r2SCAN+rVV10 predicts that a single Nb adatom on Mo(211) (remark: the slab's magnetism may be an artefact) has a d<sub>TS</sub>(ad–Mo), shortest, lowest-barrier hop of 2.41 Å, a h<sub>TS</sub> of the easiest hop (zero at the clean surface's outermost atom) of 1.12 Å, a Bader partial charge at the lowest-barrier hop's transition state of 0.32 e and a magnitude of the Hirshfeld atomic spin population N↑ − N↓ of the adatom at the easiest hop's saddle point of 0.07 Bohr magnetons.